Computed values

AlCo2Zr (Pm-3m, no. 221) was studied in rev-vdW-DF2, where its net spin moment equals 0.25 μB per atom. When AlCo2Zr (L2_1, Fm-3m) is measured, the saturation moment per atom is 0.15 μB. a (10-11)-oriented FeNi6 surface (R-3, no. 148) (d_slab = 4.1 Å) was studied in r2SCAN meta-GGA, where its net spin moment equals 1.11 μB per atom.